Calculated properties

Task: estimate the LDA+U result for GdSc2ZnN in P4/mmm (at 2.5 GPa).
Answer: net spin moment 1.49 μB/atom

Q: What does r²SCAN-L give for La2MnO4 in I4/mmm?
A: The net spin moment is 0.53 μB/atom.

Task: estimate the AM05 result for HfTa4Fe in C2/m.
Answer: net spin moment 0.03 μB/atom

Q: What does SCAN+rVV10 give for Co2GaGe in Fm-3m (+2.25% uniaxial strain along [111], other dimensions held)?
A: The net spin moment is 0.37 μB/atom.